Simulation summary

rhombohedral CdHgSSe (R3m), (0001) in-plane biaxial strain of -3%, no out-of-plane cell relaxation | DFT (PBEsol) | lowest zone-centre optic mode frequency (negative when imaginary) 19.33 1/cm
layered LiCoO2 | DFT (PBEsol) | lowest zone-centre optic mode frequency (negative when imaginary) 247.1 1/cm
hexagonal ordered Ta0.8Nb0.2P (P-6m2) | DFT (PBEsol) | lowest zone-centre optic mode frequency (negative when imaginary) 84.80 1/cm
rhombohedral Pd3Cu3Sn2 (R-3m) | SevenNet-l3i5 (machine-learned potential) | lowest zone-centre optic mode frequency (negative when imaginary) 33.23 1/cm
Pb5C4Ge (P3m1) | PET-OMAD-S (machine-learned potential) | lowest zone-centre optic mode frequency (negative when imaginary) 21.89 1/cm
cubic BaSnO3, +2.4% isotropic strain within the (110) plane | DFT (PBE) | lowest zone-centre optic mode frequency (negative when imaginary) 94.01 1/cm
cubic HfTa3C4 (Pm-3m), (111) in-plane biaxial strain of +3%, no out-of-plane cell relaxation | SevenNet-0 (machine-learned potential) | lowest zone-centre optic mode frequency (negative when imaginary) -79.76 1/cm
rhombohedral ordered Hg0.5Zn0.5Te (R3m) | DFT (PBE) | lowest zone-centre optic mode frequency (negative when imaginary) 28.40 1/cm
tetragonal YGaN2 (I4_1/amd), lattice fixed to that of YScN2 | DFT (PBE) | lowest zone-centre optic mode frequency (negative when imaginary) -222.7 1/cm
orthorhombic NbOTe (Cmmm) | SevenNet-0 (machine-learned potential) | lowest zone-centre optic mode frequency (negative when imaginary) -144.3 1/cm
monoclinic NaLi3H8N4 (C2) | r2SCAN meta-GGA | lowest zone-centre optic mode frequency (negative when imaginary) 27.45 1/cm
β-tin Si (I41/amd), -1.2% uniaxial strain along [110] | PET-OMAD-S (machine-learned potential) | lowest zone-centre optic mode frequency (negative when imaginary) 142.1 1/cm